Simulation summary

At the rev-vdW-DF2 level, the transition state for F diffusion into Cu(111) (F coverage 2.0 atoms/nm², between the most stable surface site and the most stable subsurface site up to 2.15 Å deep) shows a height of F above the clean surface's top atoms of -0.81 Å, a distance from F to the nearest Cu of 2.04 Å and a Bader charge of F of -0.74 e.

At the rev-vdW-DF2 level, one fluorine atom incorporated on the scandium sublattice in the outermost plane of the scandium-terminated (010) face of ScSi (axes c < a < b, F relaxes off the site) (remark: run without spin, though it may be magnetic; metastable, as the impurity lies over 1 eV lower away from the site) shows a height of F above the clean surface's top atoms of -1.47 Å, a displacement of F from the lattice site of 1.53 Å, a distance from F to the nearest Si of 1.88 Å, a distance from F to the nearest Sc of 2.17 Å, a Bader charge of F of -0.92 e and a largest displacement of a host atom of 0.23 Å.

According to rev-vdW-DF2, F in place of one Rh atom 1.8 Å below the Rh(100) surface (remark: metastable, as the impurity lies over 1 eV lower away from the site) has a height of F above the clean surface's top atoms of -2.36 Å, a displacement of F from the lattice site of 0.54 Å, a distance from F to the nearest Rh of 2.34 Å, a Bader charge of F of -0.66 e and a largest displacement of a host atom of 0.09 Å.

At the rev-vdW-DF2 level, the transition state for diffusion of F into the Si-terminated C54-TiSi2(111) surface (axes a < b < c, the most weakly bound atom of an adsorbed layer of 4.4 F atoms/nm² (3 per cell), with the others left on the surface, between its most stable site on the surface and that up to 2.15 Å deep) (remark: the clean surface is partly reconstructed; the saddle leads to a state with another adatom moved) shows a height of F above the clean surface's top atoms of -1.71 Å, a distance from F to the nearest Ti of 1.98 Å, a distance from F to the nearest Si of 1.99 Å, a distance from F to the nearest other F of the layer of 4.49 Å and a Bader charge of F of -0.90 e.